Calculated properties

[r2SCAN+rVV10] a single W adatom on Mo(110) with W in a quarter of its top layer (remark: this method missed its lab check on metal adatoms; the added element's arrangement is assumed): adsorption energy from the free atom (negative if bound) = -6.581 eV
[HSE06+D3(BJ)//r2SCAN+rVV10] a single Bi adatom on monolayer MoS2 (remark: the same calculation in r2SCAN+rVV10 missed its lab check on metal adatoms): adsorption energy from the free atom (negative if bound) = -0.560 eV